Simulation summary

hydroxyl-covered wurtzite-type ZnO(0001) bearing 5.6 bridge-bonded OH groups per square nanometer, surface Zn atom (bonded to 4 O; 1.2 Å below the adsorbate-free surface's top heavy atom) beside intact adsorbed iPrOH, surface coverage 0.92 nm⁻² by r2SCAN ΔSCF on r2SCAN+rVV10 geometries (remark: the slab has an unscreened polarization field; at best metastable, as a reacted form is lower; a bond of the surface opens) => Zn 2p3/2 core-level shift from the substrate line (final-state part only) 0.22 eV